Computed values

Mg4MoRh5 (space group P4/mmm) / DFT-r2SCAN / CIELAB lightness L* 81 / a* -1 / yellowness (b*) 4 / colour coordinate C* (CIELAB) 4
U2RuGa8 (space group P4/mmm) / DFT-r2SCAN / CIELAB lightness L* 79 / a* 1 / yellowness (b*) 0.00 / colour coordinate C* (CIELAB) 1
Mg4ZnIn5 (space group P4/mmm) / DFT-r2SCAN / CIELAB lightness L* 95 / a* -1 / yellowness (b*) 1 / colour coordinate C* (CIELAB) 2
BaAcPd2P2 (space group P-3m1) / DFT-r2SCAN / CIELAB lightness L* 70 / a* -3 / yellowness (b*) 20 / colour coordinate C* (CIELAB) 20
RhHg2 (space group P4/mmm) / DFT-r2SCAN / CIELAB lightness L* 70 / a* 6 / yellowness (b*) 10 / colour coordinate C* (CIELAB) 12
YAu2 (space group I4/mmm) / DFT-r2SCAN / CIELAB lightness L* 78 / a* -1 / yellowness (b*) 11 / colour coordinate C* (CIELAB) 11
Ta4W3Mo (space group Pmmm) / DFT-r2SCAN / CIELAB lightness L* 75 / a* 4 / yellowness (b*) 0.00 / colour coordinate C* (CIELAB) 4
Sc2Zn6Sn3 (space group P-62m) / DFT-r2SCAN / CIELAB lightness L* 84 / a* 1 / yellowness (b*) 0.00 / colour coordinate C* (CIELAB) 1
Sr2Au12Zn5 (space group R-3m) / DFT-r2SCAN / CIELAB lightness L* 90 / a* -2 / yellowness (b*) 11 / colour coordinate C* (CIELAB) 11
SrPd2Bi2 (space group P4/nmm) / r2SCAN+rVV10 / CIELAB lightness L* 72 / a* 17 / yellowness (b*) 12 / colour coordinate C* (CIELAB) 21
La5PtSe4 (space group I4/mmm) / r2SCAN+rVV10 / CIELAB lightness L* 51 / a* 7 / yellowness (b*) 1 / colour coordinate C* (CIELAB) 7
PdCuZn (space group P21/m) / DFT-r2SCAN / CIELAB lightness L* 82 / a* -1 / yellowness (b*) 5 / colour coordinate C* (CIELAB) 5
BaLaRh (space group R-3m) / r2SCAN+rVV10 / CIELAB lightness L* 72 / a* 1 / yellowness (b*) -3 / colour coordinate C* (CIELAB) 4
La4ZnGeO (space group Cmcm) / DFT-r2SCAN / CIELAB lightness L* 75 / a* 4 / yellowness (b*) 4 / colour coordinate C* (CIELAB) 6
Mg4Pt2Au3 (space group C2/m) / DFT-r2SCAN / CIELAB lightness L* 85 / a* 2 / yellowness (b*) 8 / colour coordinate C* (CIELAB) 8
La3Pt4Zn2 (space group C2/m) / DFT-r2SCAN / CIELAB lightness L* 72 / a* 5 / yellowness (b*) 0.00 / colour coordinate C* (CIELAB) 5
BaBi3 (space group Pm-3m) / r2SCAN+rVV10 / CIELAB lightness L* 88 / a* 1 / yellowness (b*) 5 / colour coordinate C* (CIELAB) 5
bcc metallic lead / DFT-r2SCAN / CIELAB lightness L* 86 / a* 6 / yellowness (b*) -3 / colour coordinate C* (CIELAB) 7
Cu2AuSiS4 (space group I-42m) / DFT-r2SCAN / CIELAB lightness L* 48 / a* -2 / yellowness (b*) -12 / colour coordinate C* (CIELAB) 12
Ca2PtZn6 (space group P-3m1) / DFT-r2SCAN / CIELAB lightness L* 88 / a* 0.00 / yellowness (b*) 4 / colour coordinate C* (CIELAB) 4
RhZnGa4 (space group I4/mcm) / DFT-r2SCAN / CIELAB lightness L* 78 / a* 2 / yellowness (b*) -1 / colour coordinate C* (CIELAB) 3
SrZn2Sn2 (space group P4/nmm) / DFT-r2SCAN / CIELAB lightness L* 80 / a* -1 / yellowness (b*) -1 / colour coordinate C* (CIELAB) 2
MgNi6Ge6 (space group P6/mmm) / DFT-r2SCAN / CIELAB lightness L* 78 / a* -1 / yellowness (b*) 12 / colour coordinate C* (CIELAB) 12
Sr2Cu3Ga5 (space group Ibam) / DFT-r2SCAN / CIELAB lightness L* 86 / a* -4 / yellowness (b*) 12 / colour coordinate C* (CIELAB) 12
LaPtCuGe2 (space group I-4m2) / DFT-r2SCAN / CIELAB lightness L* 73 / a* -2 / yellowness (b*) 3 / colour coordinate C* (CIELAB) 4
ScPd5Au6 (space group Immm) / DFT-r2SCAN / CIELAB lightness L* 80 / a* 2 / yellowness (b*) 1 / colour coordinate C* (CIELAB) 3
Sc2CS (space group R-3m) / DFT-r2SCAN / CIELAB lightness L* 68 / a* -1 / yellowness (b*) 4 / colour coordinate C* (CIELAB) 4
Ca2Rh4GeP3 (space group P-4m2) / DFT-r2SCAN / CIELAB lightness L* 77 / a* 2 / yellowness (b*) 10 / colour coordinate C* (CIELAB) 10
Y3Pt12Sb (space group P4/mmm) / DFT-r2SCAN / CIELAB lightness L* 79 / a* -2 / yellowness (b*) -5 / colour coordinate C* (CIELAB) 6
YCu2Si2 (space group I4/mmm) / DFT-r2SCAN / CIELAB lightness L* 75 / a* 4 / yellowness (b*) 0.00 / colour coordinate C* (CIELAB) 4
Pt9CuSn2 (space group P4/mmm) / DFT-r2SCAN / CIELAB lightness L* 84 / a* 0.00 / yellowness (b*) 6 / colour coordinate C* (CIELAB) 6
Bi5O2S5 (space group C2/m) / DFT-r2SCAN / CIELAB lightness L* 69 / a* -1 / yellowness (b*) -5 / colour coordinate C* (CIELAB) 5